Computed values

Q: What does r2SCAN+rVV10 give for MoO2Cl2 adsorbed on a full inhibitor layer of aniline (bound by aniline → C6H6N* + H*; 4.5 per nm²), less one molecule per cell, on bare TiSi2(001) in the C54 phase (1.57 nm² cell) (remark: the slab has a lower form)?
A: The shortest oxygen–hydrogen distance, from the molecule to an inhibitor is 1.98 Å, the shortest molybdenum–hydrogen distance, from the molecule to an inhibitor is 1.97 Å, the minimum interatomic distance between Cl of the adsorbed molecule and Ti of the substrate surface is 2.58 Å, the height of the precursor Mo atom above the topmost heavy atom of the undisturbed layer is -2.6 Å and the net Bader charge of the adsorbed molecule is -0.59 e.

Task: estimate the HSE result for a substitutional Co impurity in diamond cubic Si (charge -2, spin 3/2, about Td symmetry, nucleus: Si with 4 Si at 2.36 Å, 5.44 Å from the atom with the most spin, mean of 6 alike) (remark: sensitive to the k-mesh).
Answer: ∫(ρ↑ − ρ↓) dV over the atom's Voronoi cell 0.001 electrons

Task: estimate the HSE result for interstitial O in amorphous In-Ga-Zn oxide (In:Ga:Zn = 1:3:6) (at a site where it rests at charge 0 as a peroxide ion, with O bonded to Ga at 1.93 Å, Ga at 1.95 Å, and O bonded to Zn at 1.97 Å, Zn at 2.05 Å) (remark: a learned potential made the glass; not checked against measurements, and a related check on crystals missed; a single hole may be bound too weakly; one site in one model; includes a lasting rearrangement of the glass).
Answer: U_eff -0.24 eV

Task: estimate the CCSD(T)//ωB97X-D3(BJ) result for the fragmentation of an isolated GeH3(OH) molecule into GeH3⁻ and OH upon electron attachment (remark: not checked against measurements).
Answer: thermodynamic threshold (T = 0 K) 2.66 eV

Q: What does r2SCAN + SOC + Boltzmann transport with a constant relaxation time give for PdGa5 (#140) (r2SCAN structure) (remark: the same calculation in r2SCAN missed its lab check on Hall coefficients for a constant mean free path; so anisotropic that a polycrystal's value can lie far from the mean)?
A: The ordinary low-field Hall coefficient RH for B ∥ a at 295 K (negative for electrons) is 4.66 ×10⁻¹⁰ m³/C, the normal Hall coefficient at 295 K in a weak magnetic field parallel to c (negative for n-type conduction) is 5.37 ×10⁻¹⁰ m³/C and the ordinary RH at 295 K (low-field limit, directional average, negative if electron-like) is 4.89 ×10⁻¹⁰ m³/C.

Q: What does PBEsol ΔSCF on r2SCAN+rVV10 geometries give for a Cl atom (in Cl3Mo; bonded to Mo, and to Ru of the surface; Cl-Mo 2.36 Å, Cl-surface Ru 2.57 Å) of the adsorbed product of the step MoCl4* → MoCl3* + Cl* (earlier: MoCl5 dissociates at its bond to Cl) on clean Ru(0001) (coverage 0.99 per nm²) (remark: its lab check passed, but had no case like this; the product may have lower forms)?
A: The Cl 2p3/2 core-level binding energy (CLBE, Fermi-level reference, aligned to one measured peak) is 198.82 eV.

Q: What does r2SCAN ΔSCF on r2SCAN+rVV10 geometries give for a surface O atom (bonded to 2 Si, and to Al of the adsorbate; 1.5 Å below the adsorbate-free surface's top heavy atom) beside intact adsorbed AlCl3 on amorphous SiO2 with 4.1 Si-CH3 groups/nm² (coverage 0.69 per nm²) (remark: its lab check passed, but had no case like this; one small patch, and a learned potential made the glass)?
A: The binding energy Eb of the oxygen 1s level with respect to the vacuum level of the surface without adsorbates (calibrated to one measured line) is 538.47 eV, the ΔEB(O 1s) relative to the substrate line is 1.13 eV, the O 1s initial-state shift vs. the substrate line is 1.21 eV and the final-state contribution to the O 1s core-level shift relative to the substrate peak is -0.08 eV.

Task: estimate the GGA-PBEsol result for Si-alloyed polar Pca2₁ HfO2 with Si on 6.25% of cation sites ((111) film at -1% biaxial strain, one quasi-random Hf30Si2O64 cell, single domain, axis 1 the long one and 3 along the polarization as counted from fluorite) (remark: not checked against measurements).
Answer: e33 -1.60 C/m², e31 -1.90 C/m², e32 -1.29 C/m², e15 -0.33 C/m² and e24 0.94 C/m²

Task: estimate the HISS result for a Sb substitutional on Al in α-Al2O3 (#167) (net spin 1 μB at charge -3 and 0 μB at charge -4, in a metastable form at charge -4) (remark: one charge is never the lowest (negative U); an unsure charge correction; such values missed their lab check).
Answer: E_rel (q = -3, from the q = -4 geometry) 1.72 eV, SHR in charge state -3, from the geometry of charge state -4 42, 1D effective phonon energy ħΩ, charge -3, -3/-4 CCD 35 meV, E_rel (q = -4, from the q = -3 geometry) 1.78 eV, SHR in charge state -4, from the geometry of charge state -3 40 and 1D effective phonon energy ħΩ, charge -4, -3/-4 CCD 38 meV

Q: What does r2SCAN ΔSCF give for a Ga atom (neighbours O at 1.85, 1.88, 1.89 and 1.92 Å; nearest metal Zn at 2.77 Å; 2.91 Å from the defect) at an O vacancy (charge +2; the missing O was bonded to 1 In and 2 Ga; nearest metals In at 1.8 Å, Ga at 2.1 Å, Ga at 2.9 Å, Zn at 3.2 Å and Ga at 3.3 Å) in amorphous In-Ga-Zn-O (In:Ga:Zn = 1:2:1) (remark: not checked against measurements; a learned potential made the glass; without the cell's charged background, about 0.2 eV higher per unit of positive charge)?
A: The gallium 2p core-level binding energy minus its mean value in the film without defects is 0.18 eV.

Q: What does LAK on r2SCAN geometries give for an O atom (bonded to 2 In and 1 Ga; 3.15 Å from the defect) at an O vacancy (charge 0; the missing O was bonded to 2 In, 1 Ga and 1 Zn; nearest metals In at 1.9 Å, In at 2.2 Å, Ga at 2.4 Å, Zn at 3.0 Å and Zn at 3.4 Å) in amorphous In-Ga-Zn-O (In:Ga:Zn = 2:1:3) (remark: such values missed their lab check; a learned potential made the glass; includes a lasting rearrangement of the glass; the sign means little, as η is near 1)?
A: The ¹⁷O quadrupolar coupling constant C_Q is -4.36 MHz.

Q: What does r²SCAN give for H interstitial in amorphous Ga-Zn-O (Ga:Zn = 5:1) (charge -1, with H bonded to Ga at 1.54 Å, and 2.56 Å from the nearest O) (remark: a learned potential made the glass; this method's wavenumbers just missed their lab check)?
A: The harmonic ν_max of H is 1997 cm⁻¹ and the net atomic charge of H from Bader analysis is -0.38 e.